crystal  symmetry  system  method  median free path (heat carriers) [nm]  median speed (heat carriers) [km/s]  median lifetime (heat carriers) [ps]
ErBi2O4I  P4/mmm, tetragonal  calculated at 600 K  r2SCAN  6.8  1.9  4.0
LaCuTe2  P21/c  at 300 K  r²SCAN+rVV10  32  1.8  16